{"formula": "a-InGaZnO₄ (cooling rate 3 K/ps)", "case": "Ga atom (bonded to 5 O; to 4 O without the defect; 3.51 Å from the defect) at interstitial H (charge -1; as a hydroxyl; nearest metals Zn at 2.3 Å, Zn at 2.6 Å, Zn at 2.6 Å, In at 2.7 Å and Zn at 2.9 Å)", "xc": "DFT-r2SCAN", "remark": "not checked against measurements; a learned potential made the glass; metals trap two of the electrons, and in HSE06 such forms are almost never as stable as charge +1; includes a lasting rearrangement of the glass; without the cell's charged background, about 0.2 eV higher per unit of positive charge; with the core hole its sign may differ", "initial-state Ga 1s binding-energy shift (relative to its element's mean in the defect-free film) [eV]": 0.18, "initial-state Ga 1s binding-energy shift (relative to the same atom without the defect) [eV]": 0.21}